Compound	Symmetry	Functional	Result
HfZrTi2Si3Ge	Pm, #6	r²SCAN	average bond length from Ti to its 7 closest atoms 2.687 Å; average bond length from Zr to its 7 closest atoms 2.746 Å
HfTiO4	P21, #4	GGA-PBEsol	average bond length from Ti to its 7 closest atoms 2.042 Å
Hf4Ti3IrSi8	Pm, #6	r²SCAN	average bond length from Ti to its 7 closest atoms 2.634 Å
Hf2ZrTiO8	P1, #1	GGA-PBE	average bond length from Ti to its 7 closest atoms 2.134 Å